Computed values

## diamond-cubic Ge (Fd-3m, #227), Si on a lattice site neighboring a F interstitial defect (Si_Ge–F_i), at the experimental lattice parameters, charge state -1
r2SCAN results
remark: such values missed their lab check; one k-point can split like atoms by about 0.3 eV
initial-state Ge 2p core-level binding-energy shift relative to the perfect crystal, averaged over 3 atoms 2.4 Å from the defect center: -0.48 eV
initial-state Ge 2p core-level binding-energy shift relative to the perfect crystal, averaged over 3 atoms 3.1 Å from the defect center: -0.26 eV
ΔE_B(Ge 2p) w.r.t. perfect bulk (initial-state approx., 1 atom, 3.4 Å from defect center): -0.46 eV
initial-state Ge 2p core-level binding-energy shift relative to the perfect crystal, averaged over 3 atoms 3.6 Å from the defect center: -0.23 eV
initial-state Ge 2p core-level binding-energy shift relative to the perfect crystal, averaged over 4 atoms 4.2 Å from the defect center: -0.22 eV
initial-state Ge 2p core-level binding-energy shift relative to the perfect crystal, averaged over 3 atoms 5.4 Å from the defect center: -0.27 eV

## zinc-blende Si0.5Ge0.5, substitutional B on the Si site neighboring an O interstitial defect (B_Si–O_i), -1 charge state in the ordered alloy
r2SCAN results
remark: such values missed their lab check; one k-point can split like atoms by about 0.3 eV
ΔE_B(Ge 2p) w.r.t. perfect bulk (initial-state approx., 1 atom, 1.0 Å from defect center): -0.37 eV
ΔE_B(Si 2p) w.r.t. perfect bulk (initial-state approx., 1 atom, 2.8 Å from defect center): -0.26 eV
ΔE_B(Ge 2p) w.r.t. perfect bulk (initial-state approx., 1 atom, 2.8 Å from defect center): -0.27 eV
ΔE_B(Ge 2p) w.r.t. perfect bulk (initial-state approx., 1 atom, 2.9 Å from defect center): -0.27 eV
ΔE_B(Si 2p) w.r.t. perfect bulk (initial-state approx., 1 atom, 3.0 Å from defect center): -0.42 eV
ΔE_B(Si 2p) w.r.t. perfect bulk (initial-state approx., 1 atom, 3.1 Å from defect center): -0.42 eV